- Ag7SiF12 (R-3): DFT-r2SCAN N_4d(EF) of Ag in states/(eV·Ag atom) 0.43, N_3p(EF) of Si in states/(eV·Si atom) 0.001, N_2p(EF) of F in states/(eV·F atom) 0.13
- LaSc6Zr2 (P-6m2): DFT-r2SCAN N_5d(EF) of La in states/(eV·La atom) 1.45, N_4f(EF) of La in states/(eV·La atom) 0.22, N_3d(EF) of Sc in states/(eV·Sc atom) 0.81, N_4d(EF) of Zr in states/(eV·Zr atom) 1.13
- AgSn2Se4 (I-4): r²SCAN+rVV10 N_4d(EF) of Ag in states/(eV·Ag atom) 0.038, N_5s(EF) of Sn in states/(eV·Sn atom) 0.29, N_5p(EF) of Sn in states/(eV·Sn atom) 0.084, N_4p(EF) of Se in states/(eV·Se atom) 0.37
- MnCuAl2 (P4/mmm): DFT-r2SCAN N_3d(EF) of Mn in states/(eV·Mn atom) 0.55, N_3d(EF) of Cu in states/(eV·Cu atom) 0.055, N_3p(EF) of Al in states/(eV·Al atom) 0.20
- Ba2PtGaAl2 (P4mm): DFT-r2SCAN N_5d(EF) of Ba in states/(eV·Ba atom) 0.52, N_5d(EF) of Pt in states/(eV·Pt atom) 0.14, N_4s(EF) of Ga in states/(eV·Ga atom) 0.014, N_4p(EF) of Ga in states/(eV·Ga atom) 0.22, N_3p(EF) of Al in states/(eV·Al atom) 0.27
- YZr2In (P4/mmm): DFT-r2SCAN N_4d(EF) of Y in states/(eV·Y atom) 0.73, N_4d(EF) of Zr in states/(eV·Zr atom) 1.16, N_5s(EF) of In in states/(eV·In atom) 0.005, N_5p(EF) of In in states/(eV·In atom) 0.14
- Sc3IrO (Cmcm): DFT-r2SCAN N_3d(EF) of Sc in states/(eV·Sc atom) 0.81, N_5d(EF) of Ir in states/(eV·Ir atom) 0.36, N_2p(EF) of O in states/(eV·O atom) 0.034
- Sr2La4P3O2 (I4/mmm): r²SCAN+rVV10 N_4d(EF) of Sr in states/(eV·Sr atom) 0.045, N_5d(EF) of La in states/(eV·La atom) 0.41, N_4f(EF) of La in states/(eV·La atom) 0.050, N_3p(EF) of P in states/(eV·P atom) 0.021, N_2p(EF) of O in states/(eV·O atom) 0.011
- Mn2Au6In (C2/m): DFT-r2SCAN N_3d(EF) of Mn in states/(eV·Mn atom) 0.38, N_5d(EF) of Au in states/(eV·Au atom) 0.071, N_5s(EF) of In in states/(eV·In atom) 0.12, N_5p(EF) of In in states/(eV·In atom) 0.45
- HgVBr3 (P-1): r²SCAN+U+rVV10 N_5d(EF) of Hg in states/(eV·Hg atom) 0.001, N_3d(EF) of V in states/(eV·V atom) 0.85, N_4p(EF) of Br in states/(eV·Br atom) 0.058
- Ca3LaZn8 (R3m): DFT-r2SCAN N_3d(EF) of Ca in states/(eV·Ca atom) 0.63, N_5d(EF) of La in states/(eV·La atom) 1.04, N_4f(EF) of La in states/(eV·La atom) 0.14, N_3d(EF) of Zn in states/(eV·Zn atom) 0.009
- Y5ZrRh6 (Immm): DFT-r2SCAN N_4d(EF) of Y in states/(eV·Y atom) 0.34, N_4d(EF) of Zr in states/(eV·Zr atom) 0.51, N_4d(EF) of Rh in states/(eV·Rh atom) 0.52
- ScNbGaC (P-6m2): DFT-r2SCAN N_3d(EF) of Sc in states/(eV·Sc atom) 0.34, N_4d(EF) of Nb in states/(eV·Nb atom) 0.53, N_4s(EF) of Ga in states/(eV·Ga atom) 0.029, N_4p(EF) of Ga in states/(eV·Ga atom) 0.22, N_2p(EF) of C in states/(eV·C atom) 0.082
- Ba2SrGa2Sn2 (Immm): DFT-r2SCAN N_5d(EF) of Ba in states/(eV·Ba atom) 0.41, N_4d(EF) of Sr in states/(eV·Sr atom) 0.36, N_4s(EF) of Ga in states/(eV·Ga atom) 0.036, N_4p(EF) of Ga in states/(eV·Ga atom) 0.19, N_5s(EF) of Sn in states/(eV·Sn atom) 0.004, N_5p(EF) of Sn in states/(eV·Sn atom) 0.12
- Sc3RuGa3Sn2 (P-62m): DFT-r2SCAN N_3d(EF) of Sc in states/(eV·Sc atom) 0.47, N_4d(EF) of Ru in states/(eV·Ru atom) 0.15, N_4s(EF) of Ga in states/(eV·Ga atom) 0.028, N_4p(EF) of Ga in states/(eV·Ga atom) 0.11, N_5s(EF) of Sn in states/(eV·Sn atom) 0.005, N_5p(EF) of Sn in states/(eV·Sn atom) 0.13
- GdCCl (C2/m): r²SCAN+rVV10 N_5d(EF) of Gd in states/(eV·Gd atom) 0.44, N_4f(EF) of Gd in states/(eV·Gd atom) 0.063, N_2p(EF) of C in states/(eV·C atom) 0.20, N_3p(EF) of Cl in states/(eV·Cl atom) 0.031